With G0W0 with the Bethe-Salpeter equation (from r²SCAN), we obtain for Rb$_3$K(BF$_4$)$_4$ (Pm, monoclinic) a calculated optical energy gap from BSE on top of G0W0 of 11.70 eV, a lowest G₀W₀-BSE excitation energy at Q = 0 of 11.71 eV and a calculated electron–hole binding energy counted in the optical gap E$_{opt}$ of 1.80 eV.

With G0W0 with the Wannier-Mott model (from r²SCAN), we obtain for pyrochlore Cd$_2$Sb$_2$O$_7$ (remark: estimated for the indirect exciton, with the direct one at 2.59 eV, and with the binding by the Wannier-Mott model) a calculated optical energy gap from BSE on top of G0W0 of 2.45 eV.

With G0W0 with the Bethe-Salpeter equation (from r²SCAN), we obtain for Mg$_2$AlNbO$_6$ (R3, rhombohedral) (remark: estimated for the indirect exciton, with the direct one at 4.72 eV) a calculated optical energy gap from BSE on top of G0W0 of 4.63 eV.

Calculations on K2NiF4-type Ca$_2$GeO$_4$ with G0W0 with the Bethe-Salpeter equation (from r²SCAN) (remark: estimated for the indirect exciton, with the direct one at 5.99 eV) yield a calculated optical energy gap from BSE on top of G0W0 of 5.46 eV.

Calculations on RbBaNbO$_4$ (P2$_1$/c, monoclinic) with G0W0 with the Bethe-Salpeter equation (from r²SCAN) yield a calculated optical energy gap from BSE on top of G0W0 of 5.73 eV, a lowest G₀W₀-BSE excitation energy at Q = 0 of 5.73 eV and a calculated electron–hole binding energy counted in the optical gap E$_{opt}$ of 0.92 eV.

With G0W0 with the Bethe-Salpeter equation (from r²SCAN), we obtain for BeB$_2$O$_4$ (R$\bar{3}$, rhombohedral) a calculated optical energy gap from BSE on top of G0W0 of 10.20 eV, a lowest G₀W₀-BSE excitation energy at Q = 0 of 10.20 eV and a calculated electron–hole binding energy counted in the optical gap E$_{opt}$ of 0.75 eV.

Calculations on Ba2SrSc2O6 (I4/mmm) with G0W0 with the Bethe-Salpeter equation (from r²SCAN) yield a calculated optical energy gap from BSE on top of G0W0 of 3.95 eV, a lowest G₀W₀-BSE excitation energy at Q = 0 of 3.95 eV and a calculated electron–hole binding energy counted in the optical gap E$_{opt}$ of 0.61 eV.

Calculations on YRhO$_3$ (Pnma, orthorhombic) with G0W0 with the Bethe-Salpeter equation (from r²SCAN) yield a calculated optical energy gap from BSE on top of G0W0 of 1.74 eV, a lowest G₀W₀-BSE excitation energy at Q = 0 of 1.74 eV and a calculated electron–hole binding energy counted in the optical gap E$_{opt}$ of 0.39 eV.

With G0W0 with the Bethe-Salpeter equation (from r²SCAN), we obtain for B$_3$P$_3$N$_8$ (Cc, monoclinic) (remark: estimated for the indirect exciton, with the direct one at 5.34 eV) a calculated optical energy gap from BSE on top of G0W0 of 5.25 eV.

With G0W0 with the Bethe-Salpeter equation (from r²SCAN), we obtain for C$_{26}$H$_{26}$O$_2$N$_{10}$S$_{14}$ (P$\bar{1}$, triclinic) (remark: estimated for the indirect exciton, with the direct one at 2.44 eV) a calculated optical energy gap from BSE on top of G0W0 of 2.27 eV.

With G0W0 with the Bethe-Salpeter equation (from r²SCAN), we obtain for MgSiF$_6$ (P$\bar{3}$1c, trigonal) a calculated optical energy gap from BSE on top of G0W0 of 12.05 eV, a lowest G₀W₀-BSE excitation energy at Q = 0 of 12.09 eV and a calculated electron–hole binding energy counted in the optical gap E$_{opt}$ of 1.70 eV.

Calculations on Cs$_3$Sb$_2$Br$_9$ (P$\bar{3}$m1, trigonal) with G0W0 with the Wannier-Mott model (from r²SCAN) (remark: with the binding by the Wannier-Mott model) yield a calculated optical energy gap from BSE on top of G0W0 of 2.95 eV. Measurements on Cs3Sb2Br9 (P-3m1) find an optical gap of 2.3 eV (trigonal).

Calculations on Ge$_3$SiO$_8$ (P3$_2$21, trigonal) with G0W0 with the Bethe-Salpeter equation (from r²SCAN) yield a calculated optical energy gap from BSE on top of G0W0 of 6.48 eV, a lowest G₀W₀-BSE excitation energy at Q = 0 of 6.54 eV and a calculated electron–hole binding energy counted in the optical gap E$_{opt}$ of 0.84 eV.

Calculations on NaScGeS$_4$ (C2/m, monoclinic) with G0W0 with the Bethe-Salpeter equation (from r²SCAN) yield a calculated optical energy gap from BSE on top of G0W0 of 3.04 eV, a lowest G₀W₀-BSE excitation energy at Q = 0 of 3.08 eV and a calculated electron–hole binding energy counted in the optical gap E$_{opt}$ of 0.51 eV.

Calculations on K$_2$Ba$_3$Pd$_4$O$_8$ (Pm, monoclinic) with G0W0 with the Bethe-Salpeter equation (from r²SCAN) yield a calculated optical energy gap from BSE on top of G0W0 of 2.12 eV, a lowest G₀W₀-BSE excitation energy at Q = 0 of 2.15 eV and a binding energy of the lowest-lying singlet exciton with one-shot GW energies of 1.33 eV.

With G0W0 with the Bethe-Salpeter equation (from r²SCAN), we obtain for CsMg(BF$_4$)$_3$ (R$\bar{3}$c, rhombohedral) a calculated optical energy gap from BSE on top of G0W0 of 11.68 eV, a lowest G₀W₀-BSE excitation energy at Q = 0 of 11.68 eV and a calculated electron–hole binding energy counted in the optical gap E$_{opt}$ of 1.83 eV.

With G0W0 with the Bethe-Salpeter equation (from r²SCAN), we obtain for NaAlVO$_4$F (C2/c, monoclinic) (remark: estimated for the indirect exciton, with the direct one at 3.76 eV) a calculated optical energy gap from BSE on top of G0W0 of 3.61 eV.

Calculations on SrSiF$_6$ (R$\bar{3}$, rhombohedral) with G0W0 with the Bethe-Salpeter equation (from r²SCAN) (remark: estimated for the indirect exciton, with the direct one at 11.24 eV) yield a calculated optical energy gap from BSE on top of G0W0 of 11.03 eV.